Simulation summary

## KBBF (Be2KBO3F2)
GGA-PBE results
lowest zone-centre optic mode frequency (negative when imaginary): 80.20 1/cm
mean electronic dielectric constant ε_∞: 2.159
n_∞ (orientational average): 1.470
birefringence n_∥ − n_⊥ relative to the optic axis: -0.091
experiment: refractive index = 1.487 (at 400 nm, in the basal plane), size of the birefringence = 0.08 (single crystal, at 200 nm)

## GaSc3N4 (space group No. 166), lattice parameters set to Sc3InN4 values
GGA-PBEsol results
lowest zone-centre optic mode frequency (negative when imaginary): 72.17 1/cm
mean electronic dielectric constant ε_∞: 10.39

## Zn8S3Se3Te2 (space group No. 156)
PET-OMat-S (machine-learned potential) results
lowest zone-centre optic mode frequency (negative when imaginary): 21.82 1/cm

## WTiO5 (space group No. 38)
CHGNet 0.3.0 (machine-learned potential) results
lowest zone-centre optic mode frequency (negative when imaginary): -417.6 1/cm

## gadolinium oxybromide (GdOBr) (space group No. 129), under biaxial strain of -3% in the (001) plane
SevenNet-l3i5+D3(BJ) (machine-learned potential) results
lowest zone-centre optic mode frequency (negative when imaginary): 76.35 1/cm

## SnPbO2 (space group No. 129), under biaxial strain of -0.8% in the (001) plane
PBE+D3(BJ) results
lowest zone-centre optic mode frequency (negative when imaginary): 39.41 1/cm

## 2H-AgGaO2 (space group No. 194)
GGA-PBE results
lowest zone-centre optic mode frequency (negative when imaginary): 38.08 1/cm
mean electronic dielectric constant ε_∞: 6.099
n_∞ (orientational average): 2.470

## AlSc4N5 (space group No. 12)
SevenNet-l3i5+D3(BJ) (machine-learned potential) results
lowest zone-centre optic mode frequency (negative when imaginary): 172.0 1/cm